First-principles data

When NbCoRuGa in F4̄3m is calculated with DFT (r2SCAN), the elastic tensor component C11 is 282 GPa, the elastic tensor component C12 is 183 GPa and the elastic tensor component C44 is 113 GPa.